Computed values

We ran DFT (PBEsol) on a neutral Ga-on-Sb antisite defect (site 2 of 7) in rhombohedral Al6GaSb7 (No. 160) (42-atom simulation cell, with respect to the elemental phases) (remark: doubtful) and found that its E_f is 1.84 eV.
When Cu substituting for Ir (site 2 of 2) in VMoIr6 (P-6m2) (16.7% Cu) is calculated with r2SCAN meta-GGA, the electronic DOS in a window of about ±0.4 eV centered on the Fermi energy is 0.658 states/eV per atom.
We ran HSE06 hybrid DFT on Ir substituting for Co in cubic AuCo4Zr (No. 216) (substitution level 1/16) (remark: doubtful) and found that its total spin moment ms of the cell is 27.56 μB.
We ran DFT (PBEsol) on CdSnAsSb (R3m) and found that its enthalpy of formation is -0.02 eV atom⁻¹.
We ran MACE-MPA-0 (machine-learned potential) on orthorhombic PbSbO2I (No. 63) and found that its volume is 22.8 Å^3/atom.
When a neutral In vacancy (site 2 of 2) in trigonal Al2In2P3As (No. 156) (supercell of 32 atoms) is calculated with r2SCAN meta-GGA (remark: doubtful: the moment doesn't fit the electron count, so bands are partly filled on this k-mesh), the total spin moment ms of the cell is 1.136 μB and the largest local magnetic moment (spin contribution) is 0.456 μB.
We ran HSE06 hybrid DFT on a neutral Ga-on-Tl antisite in Li2TlGaSe4 (I-4) (64-atom cell) and found that its calculated largest eigenvalue gap in the neighborhood of the Fermi level is 2.238 eV and its calculated electronic gap between occupied and empty levels is 2.238 eV.
When a neutral C vacancy (site 1 of 2) in monoclinic Ti8C3N2 (No. 12) (26-atom simulation cell, with respect to the elemental phases) is calculated with r2SCAN meta-GGA, the E_f is 2.70 eV.
When tetragonal GaAlZnSiAs4 (No. 82) is calculated with DD-RSH-CAM, the calculated bandgap energy is 1.91 eV.
When a (0001) slab of hexagonal Ga2Mg (No. 194) (d_slab = 3.4 Å) is calculated with r2SCAN meta-GGA, the electronic DOS in a window of about ±0.2 eV centered on the Fermi energy is 1.308 states/eV per atom.
We ran BEEF-vdW on the (10-10) surface of Zr6ZnSb2 (P-62m) (13.2 Å film) and found that its E_vac − EF is 3.85 eV.
When a (1 1 0) slab of tetragonal CuAu3Hf2 (No. 99) (d_slab = 9.8 Å) is calculated with r2SCAN+rVV10 (remark: doubtful), the electronic DOS in a window of about ±0.2 eV centered on the Fermi energy is 0.295 states/eV per atom.